{"compound": "GaCuO2", "space_group": "R3m", "method": "LDA", "density of electronic states g(E) within roughly 0.2 eV on either side of the Fermi level [states/eV per atom]": 0.336}
{"compound": "CoPdMn", "space_group": "P-3m1", "method": "r2SCAN", "remark": "not the ground state", "density of electronic states g(E) within roughly 0.2 eV on either side of the Fermi level [states/eV per atom]": 0.845, "near-EF spin polarization [%]": -48.76, "maximum local spin moment [μB]": 3.836}
{"compound": "PtTiSi2", "space_group": "P21/m", "system": "+1.5% biaxial strain parallel to (001)", "method": "PBE", "density of electronic states g(E) within roughly 0.2 eV on either side of the Fermi level [states/eV per atom]": 0.337}
{"compound": "InTiN2", "space_group": "C2/m", "system": "uniaxially strained by +0.5% along [010]", "method": "PBEsol", "density of electronic states g(E) within roughly 0.2 eV on either side of the Fermi level [states/eV per atom]": 0.417}
{"compound": "Ge2Si", "space_group": "I4/mmm", "method": "LDA", "density of electronic states g(E) within roughly 0.2 eV on either side of the Fermi level [states/eV per atom]": 0.461, "average band velocity magnitude at EF [10⁵ m/s]": 12.10, "E − E(Pmn21) [meV atom⁻¹]": 350.8}
{"compound": "NbWCN", "space_group": "Pmm2", "system": "+2.25% shear strain between [001] and [010]", "method": "LDA", "density of electronic states g(E) within roughly 0.2 eV on either side of the Fermi level [states/eV per atom]": 0.120}
{"compound": "AlSb2BiTe5", "space_group": "P3m1", "method": "rev-vdW-DF2", "remark": "doubtful", "density of electronic states g(E) within roughly 0.2 eV on either side of the Fermi level [states/eV per atom]": 0.139}
{"compound": "WTiCN", "space_group": "P3m1", "system": "-3% [0001] uniaxial strain, lateral dimensions fixed", "method": "PBE", "density of electronic states g(E) within roughly 0.2 eV on either side of the Fermi level [states/eV per atom]": 0.415, "average band velocity magnitude at EF [10⁵ m/s]": 2.395, "near-EF spin polarization [%]": -0.02, "maximum local spin moment [μB]": 0.331}